DFT results

Calculations on HfFe4Zr [F-43m, cubic] (cell parameters taken from HfFe4Pd) with HSE06 hybrid DFT yield an average DOS within approximately ±0.2 eV of the Fermi level of 0.322 states/eV per atom, a spin polarisation near the Fermi level of 40.76 % and a maximum site-projected spin moment of 2.836 μ_B. Calculations on TaMoCo3Ni3 [Amm2, orthorhombic] with HSE06 hybrid DFT yield an average DOS within approximately ±0.2 eV of the Fermi level of 0.290 states/eV per atom, an isotropic shear modulus μ (Hill approximation) of 123.0 GPa, a modulus of elasticity (Hill average) of 320.5 GPa, a polycrystalline Poisson's ratio ν (Hill average) of 0.303, a polycrystalline longitudinal elastic wave velocity vl of 6.164 km s⁻¹ and a polycrystalline transverse sound velocity of 3.276 km s⁻¹. Calculations on Eu4Sb2O [I4/mmm, tetragonal] with DFT (PBEsol) (remark: doubtful: the average over energy may be far from the value at the Fermi level itself, and can even change the other way) yield an average DOS within approximately ±0.2 eV of the Fermi level of 1.235 states/eV per atom. Calculations on Cu8Ge [I4/mmm, tetragonal] (under 20 GPa pressure) with r2SCAN meta-GGA yield an average DOS within approximately ±0.2 eV of the Fermi level of 0.256 states/eV per atom. Calculations on Ti2Al2C3 [C2/m, monoclinic] with r2SCAN meta-GGA yield an average DOS within approximately ±0.2 eV of the Fermi level of 0.344 states/eV per atom. Calculations on RuIr3 [Pm-3m, cubic] with OFR2 yield an average DOS within approximately ±0.2 eV of the Fermi level of 0.945 states/eV per atom and an average Fermi velocity of 6.607 10⁵ m/s. Calculations on TiFe3Al2 [P4/mmm] with MS2 yield an average DOS within approximately ±0.2 eV of the Fermi level of 0.415 states/eV per atom, a spin polarisation near the Fermi level of -53.97 % and a maximum site-projected spin moment of 1.292 μ_B. With r2SCAN meta-GGA, we obtain for VFe [P4/mmm, tetragonal] (remark: doubtful) an average DOS within approximately ±0.2 eV of the Fermi level of 0.859 states/eV per atom, an average Fermi velocity of 3.683 10⁵ m/s, a spin polarisation near the Fermi level of 24.14 % and a maximum site-projected spin moment of 2.494 μ_B. As measured, VFe (Pm-3m) has an ordered moment of 0.91 μB (for Fe, ordered alloy, average Fe moment).